Calculated properties

According to r2SCAN meta-GGA, a (101)-oriented surface of Cu₇PdP₈N₁₆ (I4̄, tetragonal) (remark: may be polar) has an E_surf of 1.52 J m-2.